Q: What does PET-MAD-S 1.6 (machine-learned potential) give for a (10-11)-oriented rhombohedral Ag surface [R-3m] (thickness t = 9.8 Å)?
A: The surface energy is 1.0 J/m^2.
Measurements on Ag (Fm-3m) find a mean surface energy of 1.14 J/m² (crystal-vapour).

Q: What does PBEsol give for a (10-10)-oriented trigonal TaMoN2 surface [P-3m1] (thickness t = 9.9 Å)?
A: The surface energy is 2.3 J/m^2.

Q: What does WC give for a (001)-oriented monoclinic MnFe2CoNi2 surface [P2/m] (thickness t = 18.3 Å) (remark: doubtful: it includes the strain energy of another functional's geometry)?
A: The surface energy is 2.4 J/m^2.

Q: What does PET-OMat-S (machine-learned potential) give for a (010)-oriented orthorhombic TiTaAl4 surface [Amm2] (thickness t = 7.8 Å)?
A: The surface energy is 1.7 J/m^2.

Task: estimate the rigid-ion Morse (force field) result for a (001)-oriented monoclinic ordered Zr0.5Ti0.5O2 surface [P2/c] (thickness t = 7.7 Å).
Answer: surface energy 1.4 J/m^2

Q: What does r2SCAN give for a (110)-oriented cubic LiRh2As surface [Fm-3m] (thickness t = 4.1 Å)?
A: The surface energy is 1.2 J/m^2.

Task: estimate the LAK result for a (100)-oriented orthorhombic BaSeO4 surface [Pnma] (thickness t = 4.6 Å) (remark: doubtful: it includes the strain energy of another functional's geometry).
Answer: surface energy 0.5 J/m^2

Task: estimate the PET-OMat-S (machine-learned potential) result for the (11-20) surface of CdMnTe2 [P-3m1] (6.4 Å film).
Answer: surface energy 0.3 J/m^2

Task: estimate the r2SCAN result for a (11-20)-oriented hexagonal Ag2GaSn surface [P-6m2] (thickness t = 4.8 Å) (remark: doubtful: it includes the strain energy of another functional's geometry).
Answer: surface energy 0.6 J/m^2

Q: What does PBEsol give for a (11-20)-oriented rhombohedral Ba2N surface [R-3m] (thickness t = 5.9 Å)?
A: The surface energy is 0.4 J/m^2.

Q: What does PBEsol give for the (11-20) surface of Ce2NiSi3 [P-6m2] (8.1 Å film)?
A: The surface energy is 1.6 J/m^2.

Task: estimate the MACE-MPA-0 (machine-learned potential) result for a (111)-oriented cubic PtAg3 surface [Pm-3m] (thickness t = 6.9 Å).
Answer: surface energy 0.9 J/m^2